Calculated properties

compound; symmetry; case; functional; remark; result
hexagonal WC; P-6m2; +2.25% shear strain between [0001] and [11-20]; MACE-MPA-0 (machine-learned potential); -; lowest zone-center optical phonon frequency (negative if imaginary) 572.2 cm⁻¹
tetragonal K2CaMgAs2; P-4m2; -; r2SCAN; -; "lowest zone-center optical phonon frequency (negative if imaginary) 77.02 cm⁻¹; ⟨ε∞⟩ 5.647; zero-frequency electronic refractive index (directional average) 2.376"
tetragonal CuNb2Sb3; P-4m2; -1.5% uniaxial strain along [001]; PBEsol; -; lowest zone-center optical phonon frequency (negative if imaginary) 92.65 cm⁻¹
rhombohedral In3Al2P3Sb2; R3m; on the lattice of In3Al2As3Sb2; PET-OMat-S (machine-learned potential); -; lowest zone-center optical phonon frequency (negative if imaginary) 33.44 cm⁻¹
trigonal MgZn3Se2Te2; P3m1; -3.6% biaxial strain in the (0001) plane; vdW-DF-cx; -; lowest zone-center optical phonon frequency (negative if imaginary) 32.08 cm⁻¹
rhombohedral Mg2Zn3S3Se2; R3m; -; r2SCAN; -; lowest zone-center optical phonon frequency (negative if imaginary) 39.27 cm⁻¹
rhombohedral MgBeZn2Se4; R3m; -; PBEsol; -; "lowest zone-center optical phonon frequency (negative if imaginary) 41.08 cm⁻¹; ⟨ε∞⟩ 6.371; zero-frequency electronic refractive index (directional average) 2.524"
tetragonal MgCd2ZnTe4; P-42m; -; PET-OMAD-S (machine-learned potential); -; "lowest zone-center optical phonon frequency (negative if imaginary) 35.47 cm⁻¹; average lattice thermal conductivity at 300 K 4.907 W m⁻¹ K⁻¹; 300 K lattice thermal conductivity (LTC) transverse to the c axis 4.980 W m⁻¹ K⁻¹; c-axis lattice thermal conductivity at 300 K 4.760 W m⁻¹ K⁻¹; orientation-averaged phonon thermal conductivity at 300 K for isotopically pure material 4.997 W m⁻¹ K⁻¹"
rhombohedral Li2Pb2PSb; R3m; -; SevenNet-0 (machine-learned potential); -; lowest zone-center optical phonon frequency (negative if imaginary) 18.93 cm⁻¹
Mg2Cd4S3Se3; P3m1; at 3 GPa; PBEsol; -; lowest zone-center optical phonon frequency (negative if imaginary) 20.80 cm⁻¹
AlB2-type CrB2; -; +2.25% shear strain between [1-100] and [11-20]; HSE06; -; lowest zone-center optical phonon frequency (negative if imaginary) 424.8 cm⁻¹
trigonal ZrSn2S5Se; P3m1; +1.6% biaxial strain in the (0001) plane, other dimensions held; HSE06+D3(BJ); -; lowest zone-center optical phonon frequency (negative if imaginary) 25.26 cm⁻¹
CoP; I41md; -; CHGNet 0.3.0 (machine-learned potential); doubtful: it relaxed to a cell whose proportions differ from the given one's by over 8%; lowest zone-center optical phonon frequency (negative if imaginary) -34.06 cm⁻¹
monoclinic CaCo3ZnAl; P2/m; -; PBEsol; -; lowest zone-center optical phonon frequency (negative if imaginary) 128.3 cm⁻¹
tetragonal BaHfPb2O6; P4mm; -; r2SCAN; -; lowest zone-center optical phonon frequency (negative if imaginary) -94.91 cm⁻¹
orthorhombic HfSi2C3; Pmm2; -; PBEsol; -; lowest zone-center optical phonon frequency (negative if imaginary) 70.09 cm⁻¹
trigonal In5AlP4As2; P3m1; +2.4% biaxial strain in the (0001) plane; GFN1-xTB (tight binding); -; lowest zone-center optical phonon frequency (negative if imaginary) 24.59 cm⁻¹
monoclinic WHf2S2Se4; C2; -; r²SCAN+rVV10; -; lowest zone-center optical phonon frequency (negative if imaginary) 66.58 cm⁻¹
In2BiTe; R-3m; -; PET-OMat-S (machine-learned potential); -; lowest zone-center optical phonon frequency (negative if imaginary) 59.19 cm⁻¹
tetragonal InCuHgSiS4; I-4; on the lattice of AgCuHgSiS4; PBEsol; -; lowest zone-center optical phonon frequency (negative if imaginary) -54.97 cm⁻¹
L21 NbRu2Ga; -; -; r2SCAN; -; lowest zone-center optical phonon frequency (negative if imaginary) 193.6 cm⁻¹
tetragonal TiLi; P4/nmm; -; r2SCAN; -; lowest zone-center optical phonon frequency (negative if imaginary) 133.9 cm⁻¹
cubic TaRuNiZn; F-43m; -; LDA; -; lowest zone-center optical phonon frequency (negative if imaginary) 173.2 cm⁻¹
Al4NAs2P; R3m; -; r2SCAN; -; lowest zone-center optical phonon frequency (negative if imaginary) 66.39 cm⁻¹